BaZn₂GaP [I4mm, #107]
functional: DFT-r2SCAN
intraband plasma frequency: 3.13 eV
square root of the mean-square Fermi velocity: 7.09 ×10⁵ m/s
product of electrical resistivity ρ and carrier mean free path λ: 37.1 ×10⁻¹⁶ Ω m²
ωp,min: 2.38 eV
ωp,max: 3.44 eV
ρ0λ along the best axis: 31.6 ×10⁻¹⁶ Ω m²

Pd3Ag [Cmmm]
functional: DFT-r2SCAN
intraband plasma frequency: 6.17 eV
square root of the mean-square Fermi velocity: 4.73 ×10⁵ m/s
product of electrical resistivity ρ and carrier mean free path λ: 7.52 ×10⁻¹⁶ Ω m²
ωp,min: 5.83 eV
ωp,max: 6.61 eV
ρ0λ along the best axis: 6.40 ×10⁻¹⁶ Ω m²

SrCaAu₄ [Immm, #71]
functional: DFT-r2SCAN
intraband plasma frequency: 5.06 eV
square root of the mean-square Fermi velocity: 9.10 ×10⁵ m/s
product of electrical resistivity ρ and carrier mean free path λ: 18.2 ×10⁻¹⁶ Ω m²
ωp,min: 4.19 eV
ωp,max: 5.67 eV
ρ0λ along the best axis: 14.7 ×10⁻¹⁶ Ω m²

Lu₃Ru₂Cu [P4/mmm, #123]
functional: DFT-r2SCAN
intraband plasma frequency: 4.97 eV
square root of the mean-square Fermi velocity: 5.69 ×10⁵ m/s
product of electrical resistivity ρ and carrier mean free path λ: 12.2 ×10⁻¹⁶ Ω m²
ωp,min: 4.40 eV
ωp,max: 5.95 eV
ρ0λ along the best axis: 9.30 ×10⁻¹⁶ Ω m²

SrPt₂GaSn [P2₁/m, #11]
functional: DFT-r2SCAN
intraband plasma frequency: 4.18 eV
square root of the mean-square Fermi velocity: 5.11 ×10⁵ m/s
product of electrical resistivity ρ and carrier mean free path λ: 15.3 ×10⁻¹⁶ Ω m²
ωp,min: 3.43 eV
ωp,max: 4.75 eV
ρ0λ along the best axis: 11.9 ×10⁻¹⁶ Ω m²

YbPtSn [P-62m, #189]
functional: DFT-r2SCAN
intraband plasma frequency: 3.09 eV
square root of the mean-square Fermi velocity: 2.73 ×10⁵ m/s
product of electrical resistivity ρ and carrier mean free path λ: 15.4 ×10⁻¹⁶ Ω m²
ωp,min: 2.80 eV
ωp,max: 3.61 eV
ρ0λ along the best axis: 12.1 ×10⁻¹⁶ Ω m²

MoPt₁₂Cu₃ [P4/mmm, #123]
functional: DFT-r2SCAN
intraband plasma frequency: 3.71 eV
square root of the mean-square Fermi velocity: 3.03 ×10⁵ m/s
product of electrical resistivity ρ and carrier mean free path λ: 11.8 ×10⁻¹⁶ Ω m²
ωp,min: 2.94 eV
ωp,max: 4.04 eV
ρ0λ along the best axis: 9.86 ×10⁻¹⁶ Ω m²

Sr3In3Al2 [Cmcm]
functional: DFT-r2SCAN
intraband plasma frequency: 2.57 eV
square root of the mean-square Fermi velocity: 5.16 ×10⁵ m/s
product of electrical resistivity ρ and carrier mean free path λ: 39.5 ×10⁻¹⁶ Ω m²
ωp,min: 1.72 eV
ωp,max: 3.49 eV
ρ0λ along the best axis: 21.9 ×10⁻¹⁶ Ω m²